Simulation summary

## orthorhombic Mg1 Pt6 Sc5 (space group #71)
r2SCAN results
CIE 1976 lightness: 80
CIELAB a*: 0.00
b* (CIELAB color): 35
C*_ab: 35

## tetragonal Ag4 Mg3 Y1 (space group #123)
r2SCAN results
main component V_zz of the EFG tensor at Y: -1.35 ×10²¹ V/m²
EFG asymmetry parameter η at the Y site: 0.00
main component V_zz of the EFG tensor at Ag: 0.73 ×10²¹ V/m²
EFG asymmetry parameter η at the Ag site: 0.28

## anti-Ruddlesden–Popper Ca4As2O
r2SCAN results
convex hull distance ΔE_hull: 0.0 meV per atom
cohesive energy: 4.37 eV atom⁻¹
density: 3.42 g cm⁻³

## hexagonal As2 Ir1 Sc6 (space group #189)
r2SCAN results
mean Bader basin volume V_Bader of Sc: 13.0 Å^3
mean Bader basin volume V_Bader of Ir: 39.2 Å^3
mean Bader basin volume V_Bader of As: 32.6 Å^3

## triclinic Mg1 Nb4 O12 V1 (space group #1)
r²SCAN+U results
K/G: 2.05
speed of longitudinal sound waves: 6.31 km s⁻¹
shear-wave speed c_s: 3.43 km s⁻¹
average sound speed v_avg: 3.83 km s⁻¹
θ_D: 494 K
κ_min: 1.4 W/mK

## Cs3NaAu2As2 (space group Pm)
r2SCAN results
bandgap (r2SCAN, SOC not included): 1.04 eV

## tetragonal Fe1 Ga6 La1 (space group #123)
r2SCAN results
maximum sphere-projected spin moment: 2.31 μ_B

## monoclinic Cu1 Ir2 Ni1 (space group #12)
r2SCAN results
minimum Ir–Cu interatomic distance: 2.58 angstrom
minimum Ni–Ir interatomic distance: 2.58 angstrom

## C8H22CeCl3O3 (space group P-1)
r²SCAN+rVV10 results
elastic constant C11: 24.3 GPa
elastic constant C12: 11.4 GPa
elastic constant C13: 4.3 GPa
elastic constant C22: 30.9 GPa
elastic constant C23: 4.8 GPa
elastic constant C33: 16.2 GPa

## monoclinic Np1 Rb3 S6 Sr2 (space group #12)
r²SCAN+rVV10 results
calculated band gap: 0.81 eV

## YSc2Ir9 (space group R-3m)
r2SCAN results
reflectance at 450 nm: 62 %
reflectance at 550 nm: 65 %
reflectance at 633 nm: 64 %
reflectance at 650 nm: 65 %

## rhombohedral Al1 P1 Si1 (space group #160)
r²SCAN shifted to the HSE06 gap results
calculated absorption edge offset above E_g: 0.88 eV
absorption threshold for vertical transitions at α = 10 μm⁻¹: 3.12 eV
coefficient of direct absorption for 589 nm light: 0.00 per μm
η_max of an ideal 0.5 μm thick solar cell (direct transitions only): 5.2 %